When the gas-phase dissociative ionization e⁻ + Hf(tBu)(OMe)3 → Hf(OMe)3 + tBu⁺ + 2 e⁻ is calculated with r2SCAN-D4//ωB97X-D3(BJ) (remark: not checked against measurements), the 0 K thermochemical threshold energy is 9.39 eV.
When the electron-induced dipolar dissociation of gaseous SiHFBr2 into F⁻ and SiHBr2⁺ is calculated with B2GP-PLYP-D3(BJ)//ωB97X-D3(BJ) (remark: not checked against measurements), the 0 K thermochemical threshold energy is 10.67 eV.
We ran r2SCAN-D4//ωB97X-D3(BJ) on the gas-phase ion-pair formation e⁻ + ZrMeCl3 → ZrCl3⁺ + CH3⁻ + e⁻ (remark: not checked against measurements) and found that its 0 K thermochemical threshold energy is 10.75 eV.
When the gas-phase ion-pair formation e⁻ + MgH(NH2) → Mg(NH2)⁺ + H⁻ + e⁻ is calculated with PBE0-D3(BJ)//ωB97X-D3(BJ) (remark: not checked against measurements), the 0 K thermochemical threshold energy is 9.42 eV.
When dissociative electron ionisation of an isolated FeH2(CO)4 molecule giving neutral FeH(CO)4, H⁺ and 2 outgoing electrons is calculated with r2SCAN-D4//ωB97X-D3(BJ) (remark: not checked against measurements), the 0 K thermochemical threshold energy is 16.37 eV.
We ran B2GP-PLYP-D3(BJ)//ωB97X-D3(BJ) on the electron-induced heterolytic dissociation HfCl4(OH2) → HfCl4⁻ + H2O⁺ in the gas phase (remark: not checked against measurements) and found that its 0 K thermochemical threshold energy is 12.05 eV.
We ran r2SCAN-D4//ωB97X-D3(BJ) on the gas-phase dissociative ionization e⁻ + RuCpEt(CO) → RuEt(CO) + Cp⁺ + 2 e⁻ (remark: not checked against measurements) and found that its 0 K thermochemical threshold energy is 12.18 eV.
When the gas-phase dissociative electron attachment e⁻ + SiF3(NEtMe) → SiF2(NEtMe) + F⁻ is calculated with B2GP-PLYP-D3(BJ)//ωB97X-D3(BJ) (remark: not checked against measurements), the 0 K thermochemical threshold energy is 3.57 eV.
We ran ωB97M-V//ωB97X-D3(BJ) on the gas-phase dissociative electron attachment e⁻ + n-C3F7I → CF3CFCF2I⁻ (as loosely held pieces) + F (parent molecule: heptafluoro-1-iodopropane) (remark: not checked against measurements) and found that its 0 K thermochemical threshold energy is 1.34 eV.
When the gas-phase ion-pair formation e⁻ + NiPr2 → NiPr⁺ (rearranged) + iPr⁻ + e⁻ (parent molecule: diisopropylaminyl radical) is calculated with ωB97M-V//ωB97X-D3(BJ) (remark: not checked against measurements), the 0 K thermochemical threshold energy is 9.75 eV.
When the gas-phase dissociative electron attachment e⁻ + Ir(CO)(NO) → Ir(CO) + NO⁻ is calculated with ωB97M-V//ωB97X-D3(BJ) (remark: not checked against measurements; unsure, as CCSD(T) disagrees), the 0 K thermochemical threshold energy is 1.93 eV.
When the gas-phase ion-pair formation e⁻ + InCpCl2 → InCl2⁻ + Cp⁺ + e⁻ is calculated with B2GP-PLYP-D3(BJ)//ωB97X-D3(BJ) (remark: not checked against measurements), the 0 K thermochemical threshold energy is 7.15 eV.